Calculated properties

In2Al4As3P3 (P3m1), +0.75% biaxial strain in the (0001) plane; DFT (PBEsol); average electron effective mass: 0.35 m₀
UCo2Ge2 (uranium cobalt germanide) (I4/mmm), biaxially strained by +0.8% in the (001) plane; HSE06 hybrid DFT; calculated bandgap energy: 0.00 eV; vs experimental value: unstrained UCo2Ge2 (LT, ThCr2Si2 type, I4/mmm): band gap 0 eV (a metal, no gap)
ZrSn3Se8 (P-3m1), +3.38% shear strain between [11-20] and [0001]; HSE06+D3; calculated bandgap energy: 0.91 eV
AgZn5 intermetallic (Cmmm); MS0; calculated bandgap energy: 0.00 eV
Mo2CrMn intermetallic (Fm-3m); DFT (PBEsol); frequency of the lowest Γ-point optical mode (negative values denote imaginary frequencies): 141.7 cm⁻¹
RuBi2AlO6 (R-3); BEEF-vdW; density of electronic states g(E) within roughly 0.2 eV on either side of the Fermi level: 0.472 states/eV per atom; spin polarization near EF: -96.33 %; maximum site-projected spin moment: 0.744 μB
Al1 As1 In1 P1 (Cm); MACE-MPA-0 (machine-learned potential); ΔEf: -0.38 eV per atom
CaY3Al8 (R3m), -3% biaxial strain in the (0001) plane; r2SCAN+rVV10; density of electronic states g(E) within roughly 0.4 eV on either side of the Fermi level: 0.492 states/eV per atom
As1 Li1 Na5 Sb1 (R3m); r2SCAN meta-GGA; volume: 25.8 Å^3/atom
Zr2IrRu3 intermetallic (R-3m); HSEsol (remark: doubtful: the average over energy may be far from the value at the Fermi level itself, and can even change the other way); density of electronic states g(E) within roughly 0.2 eV on either side of the Fermi level: 0.605 states/eV per atom
TaMnAl2 intermetallic (P4/mmm), same cell size and shape as VMnAl2; r2SCAN meta-GGA; total magnetic moment per atom: 0.73 μ_B/atom
NaLaZr2O6 (sodium lanthanum zirconium oxide) (R3), -2.25% strain along [1-100], no Poisson relaxation; HSE06+BSE (remark: doubtful); binding energy E_bind of the lowest momentum-direct exciton: 0.630 eV; excitation energy of the lowest-lying bright excitonic state: 5.101 eV; BSE refractive index at 589 nm: 2.176
Y4CdAuZn2 intermetallic (Pmm2); MACE-MPA-0 (machine-learned potential); ΔEf: -0.48 eV per atom
C26H8F4N4S2 (P2_1/c); HSE06+D3; calculated bandgap energy: 0.76 eV
wurtz-kesterite Li2ZnSnS4; r2SCAN meta-GGA; average electron effective mass: 0.44 m₀
Ni4CuIn intermetallic (F-43m); PBEsol+SOC; density of electronic states g(E) within roughly 0.2 eV on either side of the Fermi level: 0.955 states/eV per atom
FeAgO4 (iron silver oxide) (I-4), biaxially strained by +0.8% in the (100) plane; HSE06 hybrid DFT; maximum site-projected spin moment: 1.454 μB
ZrPt2Se6 (zirconium platinum selenide) (C2/m), biaxially strained by +2.4% in the (001) plane; HSE06+D3; lattice parameter a: 14.38 Å; b: 3.810 Å; cell parameter along the c axis: 7.952 Å; ρ_calc: 7.562 g/cm^3; average nearest-neighbor distance: 2.526 Å; distance from platinum to the closest atom in its first coordination shell: 2.462 Å
HfCr2In intermetallic (P4/mmm); r2SCAN+SOC (remark: not the ground state); maximum site-projected spin moment: 2.723 μB; maximum on-site orbital magnetic moment (absolute value): 0.047 μB
LuRu2GaC (lutetium ruthenium gallium carbide) (Cmcm); HSE06 hybrid DFT; volume: 14.8 Å^3/atom
Sn6SiGe3 (Imm2); r2SCAN meta-GGA; volume: 29.7 Å^3/atom
HfSn4S4Se6 (P3m1), +2% biaxial strain in the (0001) plane; HSE06+D3(BJ); calculated minimum vertical band gap: 1.738 eV; median optical transition energy: 5.341 eV
Ni4V2Ge5 (Ibam), -1% uniaxial strain along [100]; r2SCAN meta-GGA; lattice parameter a: 6.912 Å; b: 17.04 Å; cell parameter along the c axis: 5.067 Å; ρ_calc: 7.790 g/cm^3; average nearest-neighbor distance: 2.396 Å; distance from germanium to the closest atom in its first coordination shell: 2.337 Å
Al2 As1 Ga1 Sb2 (I4mm); PET-OMAD-S (machine-learned potential); volume: 21.5 Å^3/atom